Computed values

Compound, Space group, System, Method, Remark, Result
LiBGeO4, "I-4, no. 82", "(100) surface plane, 4.5 Å thick film", r2SCAN, -, EA 4.6 eV
Si4C3Ge, "P-43m, no. 215", "B_Si, 1 out of 32", PBE, -, ΔE_sub 1.5 eV
WTiSi4, "F222, no. 22", -, PBE, -, lattice parameter a 4.690 Å; cell parameter along the b axis 8.306 Å; lattice parameter c 8.581 Å; theoretical density 6.836 g/cm³; average nearest-neighbor distance 2.519 Å; mean separation ⟨d⟩ between tungsten and its 10 closest neighbors 2.675 Å
InAl2N3, "P-3m1, no. 164", "(10-10) surface plane, 7.9 Å thick film", PET-OMat-S (machine-learned potential), -, surface energy per unit area 2.6 J/m2
TiMoSe2Te2, "P3m1, no. 156", "Te_Ti^×, pure-element reservoirs, 24-atom supercell", optB88-vdW, doubtful: it includes the strain energy of another functional's geometry, E_form 4.2 eV
BaSrHf2O6, I-42m, -, PBE0@PBE, -, computed smallest direct gap 6.343 eV
Mn2PtNi, "I4/mmm, no. 139", -, r2SCAN, not the ground state; doubtful: it includes the strain energy of another functional's geometry, enthalpy of mixing ΔH_mix from the P4/mmm end members NiMn and PtMn 9.187 meV per atom
MoWS2Se2, "Cm, no. 8", "free-standing 2D crystal, N = 2 layers", PBE+D3(BJ), -, average nearest-neighbor distance 2.444 Å; thickness t measured between outermost atomic centres 9.660 Å; avg. interlayer spacing 6.266 Å